Computed values

According to HSE, Si on Hf's site next to W on Hf's site in HfZrO4 (Pc) (polar orthorhombic phase, Hf and Zr in alternate (001) planes, charge -1, spin 3/2, about C1 symmetry, nucleus: W with 6 O at 2.06 to 2.18 Å, part of the defect and with the most spin) (remark: transition-metal guests' couplings missed their lab check; much of the isotropic part may be the PAW potential's error; the PAW potential made test molecules' isotropic parts too large; the orbital term is left out, and may be large; the isotropic part lacks core polarization; in a test radical the isotropic part was over 25% off the all-electron value) has a tungsten-183 isotropic HFCC of -128 MHz.
At the HSE level, the calcium–hafnium complex (CaAl–HfAl) in alpha-aluminum(III) oxide (charge +2, spin 1, about C1 symmetry, nucleus: O with 3 Al at 1.86 to 1.93 Å and 1 Ca at 2.14 Å, 2.14 Å from the atom with the most spin) shows an isotropic ¹⁷O HFCC of -32.9 MHz, an axial component of the ¹⁷O hyperfine tensor, (A∥ − A<sub>iso</sub>)/2 of -33.0 MHz, a ¹⁷O quadrupolar coupling constant C<sub>Q</sub> of -6.05 MHz, a quadrupole asymmetry parameter of 0.28, an atomic spin population (Voronoi partitioning) of 0.393 electrons and a s-projected spin magnetization within the atom's PAW sphere of 0.011 electrons.
According to HSE06 on r2SCAN geometries, a Zn atom (bonded to 4 O; 3.55 Å from the defect) at an O vacancy with one H 4.1 Å away (charge -1; as H on metal; the missing O was bonded to 2 Ga and 1 Zn; the metals nearest to the vacant site are In at 2.0 Å, In at 2.1 Å, In at 2.4 Å, Ga at 2.8 Å and Ga at 3.5 Å) in amorphous InGaZnO4 (remark: such values missed their lab check; a learned potential made the glass; it may ionize in a larger cell; metals trap two of the electrons, and in HSE06 such forms are almost never as stable as charge +1) has a zinc-67 quadrupolar coupling C_Q of 25.2 MHz.
At the RPBE//r2SCAN+rVV10 level, the reaction 1/2 H2(g) → H(surface) on Ir(111) slab, initially bare, with H surface coverage of 11.8 atoms per square nanometre (0.76 nm² supercell) (remark: r2SCAN+rVV10 missed its lab check) shows an average reaction energy from zero to this coverage of -0.31 eV and a ΔE<sub>r</sub> averaged over the coverage interval starting at 7.9 nm⁻² and ending at this coverage of -0.32 eV.